We ran r2SCAN+rVV10 on the etch step (*O)3Si(CH3) + HF(g) + H2O(g) → (*O)3SiF + CH4(g) + H2O(g) (HF replacing CH3, with H2O as the proton's relay) on (101) face of α-cristobalite SiO2 carrying 4.9 Si-CH3 per nm² (1.63 nm² cell) (remark: this method missed its lab check on barriers) and found that its energy barrier from the adsorbed reactants to the transition state is 1.94 eV, its energy of the transition state with respect to the infinitely separated reactants is 1.02 eV and its activation energy of the reverse reaction starting from the adsorbed products is 3.14 eV. We ran ωB97M-V//r2SCAN+rVV10 on the reaction O-H* + O-InMe2* → (O)2InMe* + CH4 (later ligand exchange; following O-H* + InMe3 → O-InMe2* + CH4; the grafted In is bonded to one O and one OH of the surface) on hexagonal wurtzite ZnO(0001) surface hydroxylated with 5.6 bridge-bonded OH per nm² (1.08 nm² cell) (remark: r2SCAN+rVV10 missed its lab check on barriers; may be largely strain; the polar slab has an unscreened field) and found that its Ea, largest rise from a local minimum to a saddle point is 1.08 eV and its reverse barrier (largest rise from a minimum to a saddle) is 0.85 eV. We ran RPBE//r2SCAN+rVV10 on the reaction PH3(g) → PH2* + H* (dissociative adsorption) at two atoms of one trimer (bare As and bare As) on clean InAs(111)B(2×2) slab (1.92 nm² cell) (remark: r2SCAN+rVV10 missed its lab check on barriers) and found that its activation barrier from the adsorbed state is 1.89 eV, its ETS − E(separated reactants) is 2.06 eV and its overall energy barrier (largest rise from any state to a later one) is 2.06 eV. When the reaction GeCl3* + H* → GeCl2* + HCl(g) (elimination from an adsorbed fragment; the group's Cl leaves with the other site's H, and its Ge atom bonds to that site) at two bonded surface atoms (Ge-GeCl3 and Ge-H) on otherwise passivated Si(110):H surface (1.25 nm² cell) is calculated with r2SCAN+rVV10 (remark: not checked against measurements; the saddle may be that of another motion), the activation energy is 2.04 eV, the reverse barrier height measured from the adsorbed product state is 0.23 eV and the overall energy barrier including desorption (largest rise from any state to a subsequent one) is 2.06 eV. We ran HSE06-D3(BJ)//r2SCAN+rVV10 with a CCSD(T) cluster correction on the etch step (*N)2(*NH)SiBr + HF(g) → (*N)2SiBrF···*NH2 (HF adding across the Si-N back bond (to *NH)) on NH2/NH-terminated β-Si3N4(0001) (6.0 NH2/nm², 6.0 NH/nm²) (1.50 nm² cell) (remark: r2SCAN+rVV10 missed its lab check on barriers; a higher saddle may lie on the way) and found that its energy barrier from the adsorbed reactants to the transition state is 1.82 eV. When the reaction O-H* + Ta(NtBu)(NMe2)3 → O-Ta(NtBu)(NMe2)2* + HNMe2 (first ligand exchange) on hydroxylated α-Al2O3(0001), with 15.3 bridging OH per nm² (1.37 nm² cell) is calculated with rev-vdW-DF2//r2SCAN+rVV10 (remark: r2SCAN+rVV10 missed its lab check on barriers; a lower path may exist), the Ea (from the adsorbed state) is 0.69 eV, the barrier height measured from the separated reactants is -0.24 eV and the reverse barrier height measured from the adsorbed product state is 0.04 eV. When the reaction SiH4(g) + H* → SiH3* + H2(g) (exchange with a surface group; the molecule's Si atom gives one of its own H atoms to the leaving group, and takes the surface's) at a surface Si atom on (11-20) face of 4H-SiC terminated by hydrogen (1.07 nm² cell) is calculated with rev-vdW-DF2//r2SCAN+rVV10 (remark: not checked against measurements; the saddle covers only part of the step), the Ea (from the adsorbed state) is 2.23 eV, the barrier height measured from the separated reactants is 2.03 eV, the reverse barrier height measured from the adsorbed product state is 1.94 eV and the overall energy barrier including desorption (largest rise from any state to a subsequent one) is 2.23 eV. When the etch step Br2(g) → Br (on a further Ge and a further Ge) + Br (on a further H), with the surface's Ge-Ge and Ge-H parted, which frees HBr (the first reaction of Br2 near the Ge-Ge back bond of (*Ge)GeBr3; once the site has reacted with 2 HBr) on Ge(111) covered by 1 ML H (one per top Ge atom) (1.25 nm² cell) is calculated with HSE06-D3(BJ)//r2SCAN+rVV10 (remark: r2SCAN+rVV10 missed its lab check on barriers; a lower path may exist; another bond may react more easily; the saddle may be that of another motion), the intrinsic activation energy (relative to the adsorbed reactant) is 1.11 eV, the ETS − E_separated reactants is 0.61 eV, the transition-state energy relative to the final state, ETS − EFS is 0.55 eV and the overall barrier (largest rise from any state to a later one) is 1.11 eV. We ran ωB97M-V//r2SCAN+rVV10 on the reaction O-SnI3* + H2O → O-SnI2(OH)* + HI (co-reactant's ligand exchange; following O-H* + SnI4 → O-SnI3* + HI; the grafted Sn is bonded to one O and one OH of the surface) on hydroxylated cubic bixbyite In2O3(111) with 3.4 bridging OH groups per nm² (1.78 nm² cell) (remark: r2SCAN+rVV10 missed its lab check on barriers; a higher saddle may lie on the way; a lower path may exist; the barrier may be largely the molecule's release from another site) and found that its activation barrier from the adsorbed state is 1.55 eV, its ETS − E(separated reactants) is 0.49 eV, its reverse reaction barrier relative to the adsorbed product state is 0.19 eV and its overall energy barrier including desorption (largest rise from any state to a later one) is 1.84 eV. We ran rev-vdW-DF2//r2SCAN+rVV10 on the reaction AsH2* + H* → AsH* + H2(g) (elimination from an adsorbed fragment; the group's H leaves with the other site's H) at two bonded surface atoms (Ga-AsH2 and Sb-H) on otherwise clean GaSb(110) (1.58 nm² cell) (remark: not checked against measurements) and found that its activation energy is 1.15 eV. When the etch step *Ti + *OH + HCl(g) → *Ti-Cl + H2O(g) (HCl turning OH into H2O) on hydroxylated anatase TiO2(001), with 4.7 terminal OH per nm² (1.28 nm² cell) is calculated with rev-vdW-DF2//r2SCAN+rVV10 (remark: not checked against measurements), the intrinsic activation energy (relative to the adsorbed reactant) is 0.50 eV, the ETS − E_separated reactants is 0.00 eV and the activation energy of the reverse reaction, measured from the adsorbed products is 0.36 eV. We ran rev-vdW-DF2//r2SCAN+rVV10 on the reaction Mg(C5H5)2(g) → MgC5H5* + C5H5* (dissociative adsorption; MgC5H5 goes to the In atom and C5H5 to the P atom) at two top atoms that face each other across a trough (bare In and bare P) on clean InP(110) surface (1.47 nm² cell) (remark: r2SCAN+rVV10 missed its lab check on barriers; a lower path may exist) and found that its activation barrier relative to an intermediate is 1.12 eV, its ETS − E(separated reactants) is 0.17 eV, its Ea,rev (from an intermediate) is 0.25 eV and its overall energy barrier (largest rise from any state to a later one) is 1.12 eV. We ran r2SCAN+rVV10 on the ligand transfer O* + Hhfac → O-H* + hfac*, which hands hfac to a top Y atom (originally bonded to 5 O) on bare bixbyite Y2O3(111) (1.94 nm² cell) (remark: not checked against measurements; no saddle was found) and found that its reaction barrier with respect to the path's starting point is 0.00 eV. When the ligand transfer F* + Ga(NMe2)3 → NMe2* + GaF(NMe2)2, which hands NMe2 to a top Ga atom (originally bonded to 5 F) on fivefold site of GaF3(01-12) (2.01 nm² cell) is calculated with rev-vdW-DF2//r2SCAN+rVV10 (remark: r2SCAN+rVV10 missed its lab check on barriers; a higher saddle may lie on the way; a lower path may exist; the saddle may be that of another motion), the intrinsic activation energy (relative to the adsorbed reactant) is 1.11 eV, the ETS − E_separated reactants is -1.77 eV and the activation energy of the reverse reaction, measured from the adsorbed products is 0.58 eV. We ran r2SCAN+rVV10 on the reaction SiCl3* → SiCl2* + Cl* (further dissociation; following Si2Cl6 → SiCl3* + SiCl3*; the grafted Si is bonded to one O of the surface; SiCl3 = trichlorosilyl) on bare monoclinic ZrO2(-111) (1.33 nm² cell) (remark: not checked against measurements; the saddle covers only part of the step) and found that its activation energy is 0.77 eV and its reverse barrier height Eb,rev is 0.99 eV. When the reaction PH3(g) → PH2* + H* (dissociative adsorption; PH2 goes to the In rest atom and H to the In adatom) at an adatom and the nearest rest atom (bare In and bare In) on clean In-adatom InN(0001)-(2×2) surface (1.30 nm² cell) is calculated with HSE06-D3(BJ)//r2SCAN+rVV10 (remark: r2SCAN+rVV10 missed its lab check on barriers; its electronic state is in doubt; the surface has already gained unpaired spins), the activation barrier from the adsorbed state is 0.79 eV. When the etch step (*Si)3SiI + HI(g) → (*Si)2SiI2 + *SiH (HI breaking the Si-Si back bond) on Si(111) with a monolayer of H (one on each outermost Si atom) (1.15 nm² cell) is calculated with HSE06-D3(BJ)//r2SCAN+rVV10 (remark: r2SCAN+rVV10 missed its lab check on barriers), the energy barrier from the adsorbed reactants to the transition state is 2.17 eV, the energy of the transition state with respect to the infinitely separated reactants is 1.87 eV, the back-reaction barrier is 1.28 eV and the overall energy barrier (largest rise from any state to a later one) is 2.17 eV. We ran RPBE//r2SCAN+rVV10 on the reaction AlMe2(OiPr) → AlMe(OiPr)* + Me* (dissociative adsorption) on bare monoclinic HfO2(-111) (1.31 nm² cell) (remark: r2SCAN+rVV10 missed its lab check on barriers; a lower path may exist) and found that its Ea (from the adsorbed state) is 0.83 eV, its barrier height measured from the separated reactants is -0.64 eV and its energy barrier in the reverse direction is 0.24 eV. We ran ωB97M-V//r2SCAN+rVV10 on the ligand transfer F* + Ga(CH3)3 → CH3* + GaF(CH3)2, which hands CH3 to a top Sc atom (originally bonded to 5 F) on fivefold site of ScF3(100) (1.62 nm² cell) (remark: r2SCAN+rVV10 missed its lab check on barriers; a lower path may exist) and found that its intrinsic activation energy (relative to the adsorbed reactant) is 1.11 eV, its ETS − E_separated reactants is -0.26 eV, its activation energy of the reverse reaction, measured from the adsorbed products is 0.19 eV and its overall barrier including desorption (largest rise from any state to a later one) is 2.79 eV. When the ligand transfer F* + SOCl2 → Cl* + SOFCl, which hands Cl to a top Al atom (originally bonded to 6 F) on α-AlF3(01-12) at its sixfold site (1.92 nm² cell) is calculated with r2SCAN+rVV10 (remark: this method missed its lab check on barriers; a lower path may exist; the saddle may be that of another motion), the intrinsic activation energy (relative to the adsorbed reactant) is 1.05 eV, the ETS − E_separated reactants is -0.47 eV, the activation energy of the reverse reaction, measured from the adsorbed products is 0.35 eV and the overall barrier including desorption (largest rise from any state to a later one) is 1.82 eV. When the reaction Ge-Ge + CH3OH → Ge-OCH3 + H-Ge of one molecule with one Ge-Ge bond in GeSe (amorphous) (at one 2.72 Å bond picked as typical, with the attacked Ge bonded to 2 Se and 1 Ge, and the leaving Ge to 2 Se and 2 Ge at angles of 114°, 115° and 127° to the bond) is calculated with r2SCAN on r2SCAN+rVV10 geometries (remark: barely checked against measurements; a learned potential made the glass; probably about 0.2 eV too low, to judge by coupled cluster on molecules), the reaction barrier measured from the molecule's most stable state beside the bond is 1.31 eV. We ran HSE06-D3(BJ)//r2SCAN+rVV10 on the reaction NH3(g) + CH3* → NH2* + CH4(g) (exchange with a surface group; the molecule's H atom bonds to the surface group's C atom, and the rest of the molecule stays on the surface) at a surface Ga atom on In0.25Ga0.75N (10-10) surface, otherwise clean (a neighbouring N bears H, 1.39 nm² cell) (remark: not checked against measurements; a higher saddle may lie on the way; one random arrangement of the alloy; the barrier may be largely the molecule's release from another site; the saddle covers only a later part of the step) and found that its activation barrier from the adsorbed state is 1.60 eV and its ETS − E(separated reactants) is 0.03 eV. We ran r2SCAN+rVV10 on the reaction Si-O + NH3 → Si-NH2 + H-O of one molecule with one Si-O bond in CaMgSi2O6 (amorphous) (at one 1.68 Å bond picked as typical, with the attacked Si bonded to 4 O, and the leaving O to 2 Si and 1 Mg at angles of 96° and 126° to the bond) (remark: barely checked against measurements; a learned potential made the glass; other bonds change too; probably about 0.2 eV too low, to judge by coupled cluster on molecules; the search is unsure in glasses with a metal; includes the molecule's move from another atom, where it may react more easily) and found that its reaction barrier measured from the molecule's most stable state beside the bond is 0.96 eV. When the ligand transfer O* + PF5 → O-PF4* + F*, which hands F to a top Sn atom (originally bonded to 5 O) on adsorbate-free rutile-type SnO2(110) (1.29 nm² cell) is calculated with ωB97M-V//r2SCAN+rVV10 (remark: not checked against measurements; sensitive to the slab's thickness; the saddle may be that of another motion), the intrinsic activation energy (relative to the adsorbed reactant) is 0.03 eV, the ETS − E_separated reactants is -1.85 eV, the transition-state energy relative to the final state, ETS − EFS is 0.05 eV and the overall barrier (largest rise from any state to a later one) is 0.03 eV.